At the r2SCAN level, monoclinic WV2Te6 in C2/m shows an average vanadium spin moment with its induced spin polarisation included of 1.15 μ_B.
At the r2SCAN level, Ag3Au2Zn4 in C2/m shows an average Bader charge of Ag of -0.09 e, an average Bader charge of Au of -0.76 e and an average Bader charge of Zn of 0.45 e.